{"compound": "a 5-atom Nb cluster on bare rutile TiO2(110)", "system": "lowest form found, unreacted with the surface", "method": "rev-vdW-DF2", "remark": "the same calculation in r2SCAN+rVV10 missed its lab check; rests on an intact structure that is metastable against reacting with the surface; depends on the slab's thickness", "E_form per atom (vs. bulk metal) [eV]": 1.22, "binding energy relative to separate adsorbed clusters of 3 and 2 atoms (positive if bound) [eV]": 2.33}